formula, system, functional, remark, result
"disordered RuO₂ layer on Ru(0001), with 3.8 OH per nm² (a model of ruthenium's native oxide)", "dichlorobis(cyclopentadienyl)hafnium adsorbed, 1.57 nm² cell", r2SCAN+rVV10, includes a rearrangement of the surface; one patch of a glass that a learned potential made, "Δμz of the cell on adsorption, with z along the outward normal and positive meaning positive end outward 0.41 e Å; Φ(with adsorbate) − Φ(without adsorbate) -0.47 eV; ZPE correction to the adsorption energy 0.02 eV; harmonic adsorption entropy at 250 °C and 1 bar -199 J/(mol K)"
amorphous HfO2 with 6.7 OH per nm², "dichlorodimethylsilane adsorbed, 1.19 nm² cell", r2SCAN+rVV10, includes a rearrangement of the surface; one patch of a glass that a learned potential made; the adsorbed molecule has a nearly broken bond, "Δμz of the cell on adsorption, with z along the outward normal and positive meaning positive end outward -0.20 e Å; ZPE correction to the adsorption energy 0.05 eV"
methylated a-SiO₂ (SiOCH model) with 2.8 Si-CH₃ and 1.4 OH per nm², "bis(N,N'-diisopropylacetamidinato)manganese adsorbed, 1.45 nm² cell", r2SCAN+rVV10, one patch of a glass that a learned potential made; the slab may have a lower form, "Δμz of the cell on adsorption, with z along the outward normal and positive meaning positive end outward 0.31 e Å; ZPE correction to the adsorption energy 0.05 eV; harmonic adsorption entropy at 250 °C and 1 bar -233 J/(mol K)"
amorphous Al₂O₃ with a surface F density of 7.2 nm⁻², "methoxo(methyl)bis(methylcyclopentadienyl)hafnium adsorbed, 2.22 nm² cell", r2SCAN+rVV10, one patch of a glass that a learned potential made; the slab has a lower form, "Δμz of the cell on adsorption, with z along the outward normal and positive meaning positive end outward 1.10 e Å; ZPE correction to the adsorption energy 0.11 eV; harmonic adsorption entropy at 250 °C and 1 bar -244 J/(mol K)"
bare C54-phase TiSi₂(001), "H2 adsorbed on a full inhibitor layer of butanethiol (bound by BuSH → C4H9S* + H*; 5.1 per nm²), 1.57 nm² cell", r2SCAN+rVV10, the slab has a lower form, "Δμz of the cell on adsorption, with z along the outward normal and positive meaning positive end outward 0.00 e Å; Φ(with adsorbate) − Φ(without adsorbate) -0.01 eV; ZPE correction to the adsorption energy 0.02 eV; harmonic adsorption entropy at 250 °C and 1 bar -53 J/(mol K)"
"amorphous MoO3 with 4.1 OH per nm² (a model of molybdenum's native oxide), carrying the product of O-H* + Ru(tmm)(CO)3 → O-Ru(CO)3(tmm·H)*", "H2 adsorbed, 1.46 nm² cell", r2SCAN+rVV10, one patch of a glass that a learned potential made, "Δμz of the cell on adsorption, with z along the outward normal and positive meaning positive end outward 0.03 e Å; ZPE correction to the adsorption energy 0.05 eV; harmonic adsorption entropy at 250 °C and 1 bar -67 J/(mol K)"
"amorphous WO3 with 4.1 OH per nm² (a model of tungsten's native oxide), carrying the product of O-H* + Ru(acac)2(CO)2 → O-Ru(acac)(CO)2* + Hacac", "H2 adsorbed, 1.46 nm² cell", r2SCAN+rVV10, one patch of a glass that a learned potential made; the precursor's own reaction is doubtful, "Δμz of the cell on adsorption, with z along the outward normal and positive meaning positive end outward 0.01 e Å; ZPE correction to the adsorption energy 0.08 eV; harmonic adsorption entropy at 250 °C and 1 bar -87 J/(mol K)"
Cu₂O(100) with 5.6 μ-OH/nm² (a copper native-oxide model) bearing the O-MoOF₃* product of O-H* + MoOF₄ → O-MoOF₃* + HF, "H2 adsorbed, 1.43 nm² cell", r2SCAN+rVV10, the precursor's own reaction is doubtful, "Δμz of the cell on adsorption, with z along the outward normal and positive meaning positive end outward 0.01 e Å; ZPE correction to the adsorption energy 0.05 eV; harmonic adsorption entropy at 250 °C and 1 bar -71 J/(mol K)"